Relaxed structures from a DFT study of Hf on Si's site at the 90° Shockley partial in Si (Fd-3m)

They can include metastable forms and reference structures, such as a clean host or a free molecule. Learned potentials proposed many of the starting structures, and made any amorphous part.

The defect in the dipole's cell (HfSi575), relaxed in r2SCAN:
576
Lattice="18.8433 -18.9121 -0.0004 21.0148 18.9121 -0.0003 0 0 15.3992" pbc="T T T"
Si 23.081 -12.989 0.044
Si 18.672 -12.198 0.042
Si 25.254 -12.158 0.035
Si 11.935 -9.846 0.035
Si 18.64 -9.839 -0.002
Si 14.173 -9.045 0.002
Si 9.709 -5.784 0.049
Si 30.722 5.798 0.048
Si 28.526 9.86 0.021
Si 15.164 12.171 0.034
Si 21.757 12.216 0.046
Si 17.338 13.005 0.047
Si 21.005 -16.148 0.107
Si 16.554 -15.343 0.097
Si 16.456 -12.984 0.052
Si 7.48 -6.653 0.053
Si 9.698 -3.368 0.069
Si 31.776 -2.885 0.128
Si 5.067 -2.745 0.113
Si 35.356 2.767 0.112
Si 8.645 2.897 0.128
Si 30.73 3.382 0.068
Si 4.338 3.571 0.103
Si 32.952 6.668 0.054
Si 23.97 13.003 0.05
Si 17.239 15.36 0.104
Si 23.869 15.364 0.098
Si 19.406 16.191 0.094
Si 37.937 -0.371 0.194
Si 2.479 0.407 0.2
Si 4.737 -0.389 0.266
Si 35.68 0.413 0.264
Si 31.334 -0.607 0.534
Si 9.088 0.619 0.533
Si 29.064 -0.619 1.422
Si 11.358 0.626 1.421
Si 15.743 -0.399 1.685
Si 22.417 -0.387 1.746
Si 18.006 0.39 1.745
Si 24.681 0.4 1.685
Si 23.015 8.974 1.739
Si 26.371 -5.926 1.839
Si 26.434 -3.588 1.798
Si 13.149 -3.473 1.822
Si 19.902 -3.541 1.822
Si 28.648 -2.9 1.782
Si 15.45 -2.743 1.815
Si 22.138 -2.736 1.81
Si 18.283 2.737 1.808
Si 24.978 2.744 1.812
Si 11.772 2.908 1.78
Si 20.522 3.541 1.817
Si 27.277 3.48 1.82
Si 13.987 3.592 1.797
Si 14.048 5.932 1.837
Si 22.882 6.641 1.84
Si 15.297 -9.835 1.931
Si 21.947 -9.842 1.916
Si 28.517 -9.798 1.862
Si 17.528 -9.052 1.918
Si 24.142 -9.037 1.905
Si 30.737 -6.788 1.857
Si 17.561 -6.689 1.874
Si 24.165 -6.693 1.862
Si 13.086 -5.853 1.879
Si 19.794 -5.899 1.863
Si 20.629 5.899 1.854
Si 27.343 5.861 1.876
Si 16.254 6.7 1.859
Si 9.685 6.798 1.857
Si 16.247 9.048 1.884
Si 11.9 9.808 1.862
Si 25.185 9.846 1.903
Si 18.434 9.855 1.891
Si 20.62 13.052 1.95
Si 17.693 -16.136 2.03
Si 19.891 -15.345 2.023
Si 13.092 -13.012 1.985
Si 19.786 -12.99 1.973
Si 15.319 -12.205 1.971
Si 21.983 -12.196 1.963
Si 10.821 -9.023 1.961
Si 10.829 -6.618 1.962
Si 32.915 -5.98 1.966
Si 6.319 -5.884 1.985
Si 32.857 -3.648 2.04
Si 6.247 -3.509 2.024
Si 34.984 -2.753 2.039
Si 8.468 -2.647 2.03
Si 31.959 2.661 2.03
Si 5.437 2.774 2.038
Si 34.179 3.529 2.024
Si 7.566 3.663 2.04
Si 7.506 5.993 1.966
Si 29.6 6.63 1.96
Si 29.619 9.035 1.959
Si 18.436 12.213 1.968
Si 25.106 12.22 1.967
Si 20.519 15.398 2.004
Si 22.731 16.157 2.031
Si 1.408 -0.394 2.12
Si 39.013 0.417 2.117
Si 34.618 -0.406 2.214
Si 5.806 0.43 2.211
Si 8.085 -0.309 2.393
Si 32.338 0.324 2.393
Si 12.367 -0.31 3.416
Si 28.05 0.313 3.416
Si 25.757 -0.4 3.585
Si 14.659 0.392 3.585
Si 29.651 -3.747 3.732
Si 16.553 -3.538 3.746
Si 23.204 -3.53 3.739
Si 18.815 -2.751 3.742
Si 25.427 -2.742 3.715
Si 12.022 -2.65 3.74
Si 19.084 -0.4 3.678
Si 21.34 0.407 3.677
Si 14.981 2.731 3.714
Si 28.401 2.655 3.738
Si 21.61 2.759 3.741
Si 17.2 3.507 3.737
Si 23.875 3.543 3.744
Si 10.771 3.757 3.732
Si 18.64 -9.839 3.847
Si 25.224 -9.824 3.834
Si 20.854 -9.047 3.836
Si 27.42 -9.05 3.788
Si 14.2 -6.665 3.808
Si 20.886 -6.689 3.793
Si 27.425 -6.73 3.768
Si 29.644 -6.052 3.77
Si 16.454 -5.9 3.793
Si 23.1 -5.886 3.781
Si 17.292 5.853 3.78
Si 23.978 5.905 3.789
Si 10.778 6.062 3.77
Si 19.502 6.632 3.789
Si 12.997 6.739 3.768
Si 26.232 6.673 3.807
Si 19.362 8.961 3.837
Si 12.998 9.059 3.789
Si 15.195 9.836 3.834
Hf 21.782 9.867 3.831
Si 16.554 -15.344 3.947
Si 16.456 -12.985 3.901
Si 23.082 -12.989 3.895
Si 18.671 -12.199 3.892
Si 25.255 -12.157 3.885
Si 11.935 -9.845 3.885
Si 14.172 -9.045 3.851
Si 7.475 -6.655 3.905
Si 9.705 -5.787 3.899
Si 9.694 -3.371 3.92
Si 30.729 3.382 3.918
Si 30.721 5.798 3.898
Si 32.951 6.669 3.904
Si 26.265 9.053 3.851
Si 28.502 9.857 3.884
Si 15.165 12.17 3.886
Si 21.727 12.453 3.919
Si 17.336 13.009 3.896
Si 23.995 13.034 3.904
Si 23.894 15.387 3.949
Si 21.006 -16.147 3.956
Si 31.776 -2.885 3.978
Si 5.085 -2.723 3.963
Si 35.357 2.764 3.962
Si 8.645 2.898 3.978
Si 4.339 3.571 3.954
Si 17.239 15.362 3.955
Si 19.414 16.174 3.959
Si 4.744 -0.375 4.117
Si 37.941 -0.382 4.05
Si 2.481 0.409 4.05
Si 35.684 0.409 4.115
Si 31.334 -0.607 4.384
Si 9.088 0.62 4.384
Si 29.064 -0.619 5.271
Si 11.358 0.627 5.271
Si 15.743 -0.399 5.535
Si 24.681 0.4 5.534
Si 26.434 -3.588 5.647
Si 28.648 -2.9 5.631
Si 22.417 -0.387 5.596
Si 18.006 0.39 5.598
Si 11.773 2.909 5.632
Si 13.988 3.593 5.648
Si 28.517 -9.798 5.71
Si 30.737 -6.787 5.707
Si 17.561 -6.689 5.723
Si 24.165 -6.693 5.711
Si 13.086 -5.852 5.729
Si 19.794 -5.899 5.713
Si 26.371 -5.926 5.688
Si 13.149 -3.473 5.673
Si 19.902 -3.541 5.671
Si 15.45 -2.743 5.665
Si 22.138 -2.736 5.659
Si 18.284 2.738 5.66
Si 24.977 2.744 5.664
Si 20.522 3.544 5.672
Si 27.277 3.481 5.671
Si 14.049 5.933 5.689
Si 20.627 5.902 5.716
Si 27.343 5.861 5.729
Si 16.255 6.702 5.712
Si 22.874 6.661 5.736
Si 9.685 6.798 5.707
Si 11.9 9.808 5.711
Si 13.092 -13.012 5.834
Si 19.786 -12.99 5.823
Si 15.319 -12.205 5.82
Si 21.983 -12.196 5.813
Si 15.297 -9.835 5.78
Si 21.947 -9.842 5.765
Si 17.528 -9.052 5.767
Si 10.82 -9.022 5.811
Si 24.142 -9.037 5.754
Si 10.829 -6.618 5.812
Si 32.915 -5.98 5.817
Si 6.321 -5.882 5.838
Si 7.507 5.994 5.816
Si 29.6 6.63 5.811
Si 16.249 9.05 5.774
Si 29.618 9.035 5.812
Si 25.188 9.85 5.808
Si 18.436 9.86 5.794
Si 18.434 12.218 5.815
Si 25.109 12.223 5.827
Si 17.693 -16.136 5.88
Si 19.891 -15.345 5.873
Si 32.857 -3.648 5.891
Si 6.248 -3.508 5.876
Si 34.984 -2.753 5.891
Si 8.468 -2.646 5.883
Si 31.959 2.661 5.88
Si 5.437 2.775 5.891
Si 34.179 3.529 5.873
Si 7.567 3.663 5.891
Si 23.009 9.001 5.934
Si 20.61 13.073 5.87
Si 20.515 15.412 5.903
Si 22.732 16.16 5.882
Si 1.409 -0.392 5.969
Si 39.012 0.417 5.971
Si 34.619 -0.406 6.065
Si 5.807 0.43 6.068
Si 8.086 -0.308 6.245
Si 32.338 0.324 6.243
Si 12.374 -0.303 7.266
Si 28.051 0.313 7.266
Si 25.757 -0.4 7.435
Si 14.669 0.405 7.436
Si 19.084 -0.402 7.529
Si 21.34 0.404 7.528
Si 27.42 -9.051 7.637
Si 20.886 -6.689 7.642
Si 27.425 -6.732 7.617
Si 29.643 -6.053 7.62
Si 16.454 -5.9 7.643
Si 23.1 -5.886 7.631
Si 29.651 -3.748 7.582
Si 16.553 -3.538 7.596
Si 23.204 -3.53 7.588
Si 18.815 -2.752 7.593
Si 25.427 -2.742 7.564
Si 12.027 -2.644 7.59
Si 14.997 2.748 7.564
Si 28.401 2.654 7.588
Si 21.611 2.753 7.593
Si 17.22 3.538 7.588
Si 23.879 3.525 7.604
Si 10.771 3.757 7.583
Si 17.321 5.895 7.631
Si 10.776 6.061 7.62
Si 12.994 6.738 7.619
Si 19.537 6.697 7.643
Si 12.982 9.059 7.646
Si 23.081 -12.989 7.745
Si 18.672 -12.198 7.741
Si 25.254 -12.158 7.735
Si 11.935 -9.845 7.735
Si 18.64 -9.839 7.696
Si 25.223 -9.824 7.683
Si 14.173 -9.045 7.701
Si 20.854 -9.046 7.685
Si 14.2 -6.665 7.658
Si 30.722 5.798 7.748
Si 23.98 5.88 7.653
Si 26.231 6.674 7.658
Si 19.569 9.056 7.688
Si 26.299 9.058 7.721
Si 15.172 9.837 7.699
Si 21.782 9.86 7.737
Si 28.526 9.861 7.748
Si 15.163 12.172 7.739
Si 21.754 12.224 7.749
Si 17.336 13.007 7.748
Si 21.005 -16.147 7.807
Si 16.554 -15.343 7.797
Si 16.456 -12.984 7.751
Si 7.481 -6.652 7.757
Si 9.71 -5.783 7.75
Si 9.699 -3.368 7.771
Si 31.776 -2.885 7.828
Si 5.067 -2.744 7.813
Si 35.355 2.767 7.812
Si 8.645 2.897 7.829
Si 30.73 3.382 7.768
Si 4.338 3.572 7.805
Si 32.951 6.668 7.754
Si 23.97 13.005 7.756
Si 17.238 15.362 7.807
Si 23.87 15.366 7.8
Si 19.404 16.198 7.828
Si 37.935 -0.367 7.909
Si 2.479 0.408 7.901
Si 4.737 -0.388 7.965
Si 35.679 0.414 7.967
Si 31.335 -0.607 8.233
Si 9.09 0.62 8.235
Si 29.065 -0.62 9.12
Si 11.36 0.629 9.121
Si 15.745 -0.395 9.385
Si 22.418 -0.389 9.447
Si 18.008 0.395 9.447
Si 24.683 0.394 9.388
Si 26.37 -5.928 9.537
Si 26.434 -3.591 9.495
Si 13.151 -3.471 9.523
Si 19.903 -3.541 9.521
Si 28.647 -2.901 9.48
Si 15.452 -2.74 9.515
Si 22.139 -2.737 9.51
Si 18.287 2.744 9.509
Si 24.982 2.736 9.52
Si 11.776 2.91 9.481
Si 20.524 3.548 9.52
Si 27.279 3.479 9.522
Si 13.99 3.596 9.498
Si 14.051 5.934 9.538
Si 15.3 -9.834 9.629
Si 21.946 -9.842 9.615
Si 28.51 -9.799 9.564
Si 17.53 -9.052 9.616
Si 24.14 -9.037 9.603
Si 30.734 -6.787 9.558
Si 17.562 -6.689 9.573
Si 24.164 -6.694 9.56
Si 13.089 -5.851 9.579
Si 19.794 -5.899 9.563
Si 20.632 5.908 9.562
Si 27.343 5.861 9.579
Si 16.257 6.704 9.561
Si 22.865 6.699 9.569
Si 9.682 6.797 9.557
Si 16.276 9.048 9.605
Si 22.899 9.066 9.635
Si 11.891 9.808 9.567
Si 25.135 9.85 9.631
Si 18.473 9.855 9.616
Si 17.694 -16.131 9.732
Si 19.892 -15.343 9.724
Si 13.093 -13.012 9.684
Si 19.786 -12.989 9.673
Si 15.32 -12.204 9.67
Si 21.983 -12.195 9.663
Si 10.83 -9.021 9.666
Si 10.832 -6.617 9.663
Si 32.912 -5.979 9.669
Si 6.321 -5.884 9.686
Si 32.854 -3.648 9.742
Si 6.245 -3.511 9.725
Si 34.982 -2.754 9.742
Si 8.466 -2.647 9.732
Si 31.96 2.661 9.729
Si 5.436 2.77 9.74
Si 34.18 3.529 9.724
Si 7.565 3.661 9.741
Si 7.505 5.992 9.666
Si 29.602 6.63 9.662
Si 29.631 9.035 9.669
Si 18.44 12.211 9.664
Si 25.109 12.221 9.673
Si 20.636 13.012 9.679
Si 20.529 15.369 9.727
Si 22.728 16.158 9.732
Si 1.407 -0.394 9.819
Si 39.015 0.424 9.824
Si 34.616 -0.407 9.915
Si 5.804 0.423 9.915
Si 8.085 -0.31 10.094
Si 32.337 0.324 10.094
Si 12.375 -0.303 11.116
Si 28.052 0.31 11.115
Si 25.761 -0.411 11.283
Si 14.669 0.406 11.285
Si 29.648 -3.747 11.432
Si 16.555 -3.537 11.446
Si 23.205 -3.533 11.438
Si 18.816 -2.75 11.442
Si 25.429 -2.75 11.413
Si 12.026 -2.645 11.439
Si 19.085 -0.399 11.377
Si 21.341 0.407 11.377
Si 14.998 2.749 11.414
Si 28.405 2.652 11.437
Si 21.612 2.758 11.44
Si 17.221 3.539 11.437
Si 23.875 3.543 11.443
Si 10.772 3.757 11.432
Si 18.64 -9.839 11.547
Si 25.219 -9.825 11.534
Si 20.854 -9.047 11.535
Si 27.412 -9.05 11.488
Si 14.202 -6.664 11.508
Si 20.886 -6.689 11.492
Si 27.423 -6.731 11.468
Si 29.641 -6.052 11.47
Si 16.456 -5.899 11.493
Si 23.1 -5.888 11.481
Si 17.324 5.896 11.48
Si 23.973 5.908 11.489
Si 10.777 6.062 11.47
Si 12.996 6.739 11.467
Si 19.538 6.7 11.491
Si 26.228 6.676 11.506
Si 12.997 9.059 11.488
Si 19.569 9.059 11.536
Si 15.194 9.835 11.534
Si 21.784 9.854 11.545
Si 16.553 -15.34 11.647
Si 16.456 -12.982 11.601
Si 23.081 -12.991 11.594
Si 18.671 -12.198 11.591
Si 25.253 -12.158 11.585
Si 11.946 -9.845 11.584
Si 14.181 -9.044 11.551
Si 7.478 -6.653 11.605
Si 9.709 -5.785 11.599
Si 9.697 -3.369 11.619
Si 30.732 3.381 11.618
Si 30.724 5.797 11.597
Si 32.954 6.668 11.603
Si 26.261 9.058 11.551
Si 28.502 9.859 11.584
Si 15.168 12.17 11.586
Si 21.752 12.215 11.596
Si 17.341 13.004 11.597
Si 23.968 13.001 11.603
Si 23.868 15.362 11.648
Si 21.005 -16.149 11.656
Si 31.773 -2.884 11.678
Si 5.066 -2.746 11.663
Si 35.358 2.763 11.662
Si 8.646 2.897 11.678
Si 4.338 3.569 11.654
Si 17.24 15.357 11.655
Si 19.415 16.169 11.66
Si 4.736 -0.39 11.815
Si 37.942 -0.385 11.751
Si 2.479 0.406 11.75
Si 35.684 0.408 11.815
Si 31.333 -0.606 12.084
Si 9.089 0.619 12.084
Si 29.064 -0.62 12.972
Si 11.36 0.628 12.971
Si 15.745 -0.395 13.235
Si 24.684 0.39 13.228
Si 26.434 -3.59 13.349
Si 28.647 -2.901 13.332
Si 22.418 -0.391 13.294
Si 18.008 0.394 13.296
Si 11.775 2.909 13.33
Si 13.99 3.595 13.347
Si 28.511 -9.799 13.408
Si 30.735 -6.787 13.405
Si 17.562 -6.689 13.423
Si 24.164 -6.694 13.412
Si 13.089 -5.851 13.428
Si 19.794 -5.9 13.413
Si 26.37 -5.927 13.389
Si 13.151 -3.471 13.371
Si 19.903 -3.541 13.371
Si 15.451 -2.74 13.364
Si 22.139 -2.738 13.359
Si 18.286 2.743 13.358
Si 24.984 2.73 13.351
Si 20.523 3.547 13.369
Si 27.28 3.479 13.368
Si 14.051 5.934 13.387
Si 20.632 5.907 13.409
Si 27.345 5.86 13.425
Si 16.257 6.703 13.41
Si 22.866 6.697 13.42
Si 9.682 6.797 13.406
Si 22.899 9.065 13.443
Si 11.891 9.809 13.405
Si 13.094 -13.012 13.534
Si 19.786 -12.989 13.523
Si 15.32 -12.204 13.521
Si 21.983 -12.196 13.513
Si 15.3 -9.834 13.482
Si 21.946 -9.842 13.466
Si 17.53 -9.052 13.468
Si 10.83 -9.022 13.505
Si 24.14 -9.037 13.455
Si 10.832 -6.617 13.511
Si 32.913 -5.979 13.515
Si 6.32 -5.884 13.535
Si 7.505 5.991 13.515
Si 29.603 6.629 13.508
Si 16.276 9.047 13.453
Si 29.632 9.035 13.501
Si 25.135 9.848 13.48
Si 18.475 9.853 13.467
Si 18.44 12.209 13.516
Si 25.108 12.22 13.52
Si 20.637 13.008 13.528
Si 17.694 -16.132 13.578
Si 19.891 -15.344 13.573
Si 32.854 -3.648 13.589
Si 6.245 -3.512 13.574
Si 34.982 -2.755 13.589
Si 8.466 -2.647 13.581
Si 31.96 2.661 13.58
Si 5.436 2.769 13.589
Si 34.18 3.529 13.572
Si 7.565 3.66 13.59
Si 20.53 15.366 13.575
Si 22.728 16.157 13.581
Si 1.407 -0.395 13.669
Si 39.014 0.422 13.665
Si 34.617 -0.407 13.763
Si 5.803 0.423 13.764
Si 8.084 -0.31 13.943
Si 32.338 0.323 13.943
Si 12.374 -0.304 14.965
Si 28.05 0.313 14.966
Si 25.757 -0.4 15.134
Si 14.668 0.405 15.135
Si 19.084 -0.403 15.226
Si 21.34 0.402 15.225
Si 27.42 -9.051 15.338
Si 20.886 -6.689 15.343
Si 27.425 -6.731 15.318
Si 29.643 -6.053 15.32
Si 16.454 -5.901 15.343
Si 23.1 -5.886 15.331
Si 29.651 -3.748 15.282
Si 16.553 -3.539 15.295
Si 23.204 -3.53 15.288
Si 18.815 -2.752 15.291
Si 25.427 -2.742 15.264
Si 12.027 -2.645 15.288
Si 14.996 2.748 15.263
Si 28.401 2.654 15.287
Si 21.612 2.751 15.287
Si 17.219 3.537 15.287
Si 23.882 3.516 15.278
Si 10.771 3.756 15.281
Si 17.321 5.893 15.329
Si 23.986 5.868 15.317
Si 10.775 6.061 15.318
Si 12.994 6.738 15.316
Si 19.537 6.695 15.338
Si 12.982 9.058 15.33
Si 25.224 -9.825 15.384
Si 20.854 -9.047 15.386
Si 14.2 -6.665 15.358
Si 26.232 6.672 15.353
Si 19.571 9.053 15.385
Si 26.299 9.057 15.38
Si 15.172 9.836 15.369
Si 21.786 9.853 15.356
